First-principles data

bare, unpassivated (10-10) AlN, surface Al atom (bonded to 3 N, and to N of the adsorbate; 0.1 Å above the adsorbate-free surface's top heavy atom; one of 3 alike) beside reacted ZrCp(NMe2)3 (split into C9H17N2Zr (on Al and N) and C2H6N (on Al)), coverage 0.59 × 10¹⁴ cm⁻²; r2SCAN ΔSCF on r2SCAN+rVV10 geometries (remark: its lab check passed, but had no case like this; other products may be lower); Al 2p3/2 core-level shift with respect to the substrate line 0.01 eV; Al 2p3/2 core-level shift excluding final-state screening, relative to the same line of the substrate -0.04 eV; Al 2p3/2 final-state shift vs. the substrate line 0.05 eV
H/Cu(111) at a coverage of 18.2 atoms/nm², recoil ejection of Cu from the surface, Cu pushed directly away from the surface along its normal, 9 Cu-Cu and 3 Cu-H bonds holding it, 0.85 Å beneath the uppermost atom, 0.66 nm² cell at 0 K; RPBE on r2SCAN geometries (remark: the same calculation in r2SCAN missed its lab check on differences between elements' cohesive energies); frozen-geometry removal energy E_rem of neutral Cu 4.03 eV
unsupported (111) nanosheet comprising 6 cationic layers of orthorhombic Pca21-ZrO2, polar axis ∥ c, 1×2 cell (92 Å²), per cell: 2 OH⁻ added on the (+) face, as many H⁺ on the (−) face, 2 mid-film Zr replaced by La, 1 O vacancy; PBEsol on r2SCAN+rVV10 geometries (remark: not checked against measurements; sensitive to the arrangement of H; its sign can depend on which middle layer the dopants took); change in the vacuum level difference across the slab relative to the undoped slab (positively polarised face minus negatively polarised face) -0.73 eV
monoclinic HfO2 (space group P21/c), Tc on Hf's site, charge +1, spin 1, about C1 symmetry, nucleus: O with 1 Tc at 2.06 Å and 3 Hf at 2.17 to 2.28 Å, 2.06 Å from the atom with the most spin; r2SCAN on HSE06 geometries; CQ(¹⁷O) -4.10 MHz; N↑ − N↓ in the atom's Voronoi cell 0.043 electrons